## 5-layer stack of BN in Ab Bc Ca Bc Cb stacking, stacking written from the bottom layer up, anion sites capitalized
r2SCAN+rVV10 results
remark: not checked against measurements
CBM at M vs. vacuum (top surface): -1.212 eV
fraction of the CBM state localized on layer 1 from the bottom: 6 %
fraction of the CBM state localized on layer 2 from the bottom: 20 %
fraction of the CBM state localized on layer 3 from the bottom: 50 %
fraction of the CBM state localized on layer 4 from the bottom: 19 %
fraction of the CBM state localized on layer 5 from the bottom: 5 %

## 5-layer MoS2 with AbA BcB CaC AbA BcB stacking, stacking written from the bottom layer up, anion sites capitalized
r2SCAN+rVV10 results
remark: not checked against measurements
conduction band edge at K with respect to the vacuum level above the slab: -4.606 eV
fraction of the CBM state localized on layer 1 from the bottom: 100 %
fraction of the CBM state localized on layer 2 from the bottom: 0.00 %
fraction of the CBM state localized on layer 3 from the bottom: 0.00 %
fraction of the CBM state localized on layer 4 from the bottom: 0.00 %
fraction of the CBM state localized on layer 5 from the bottom: 0.00 %

## a 5-layer stack of WSe2 in AbA CaC AbA BcB CaC stacking, sites lettered from the bottom, anions in capitals
r2SCAN+rVV10 results
remark: not checked against measurements
conduction band edge at a fraction 0.56 of the path from Γ to K with respect to the vacuum level above the slab: -3.913 eV
fraction of the CBM state localized on layer 1 from the bottom: 14 %
fraction of the CBM state localized on layer 2 from the bottom: 40 %
fraction of the CBM state localized on layer 3 from the bottom: 31 %
fraction of the CBM state localized on layer 4 from the bottom: 12 %
fraction of the CBM state localized on layer 5 from the bottom: 2 %

## a 5-layer stack of H-MoTe2 in AbA BcB CaC AbA BcB stacking, sites lettered from the bottom, anions in capitals
rev-vdW-DF2 with spin-orbit coupling results
remark: not checked against measurements
conduction band edge at a fraction 0.63 of the path from Γ to K with respect to the vacuum level above the slab: -4.292 eV
fraction of the CBM state localized on layer 1 from the bottom: 29 %
fraction of the CBM state localized on layer 2 from the bottom: 40 %
fraction of the CBM state localized on layer 3 from the bottom: 22 %
fraction of the CBM state localized on layer 4 from the bottom: 7 %
fraction of the CBM state localized on layer 5 from the bottom: 1 %

## a 5-layer stack of WS2 in AbA CaC AbA CaC AcA stacking, sites lettered from the bottom, anions in capitals
HSE06 on r2SCAN+rVV10 geometries results
remark: not checked against measurements
conduction band edge at K with respect to the vacuum level above the slab: -3.804 eV
fraction of the CBM state localized on layer 1 from the bottom: 0.00 %
fraction of the CBM state localized on layer 2 from the bottom: 50 %
fraction of the CBM state localized on layer 3 from the bottom: 0.00 %
fraction of the CBM state localized on layer 4 from the bottom: 50 %
fraction of the CBM state localized on layer 5 from the bottom: 0.00 %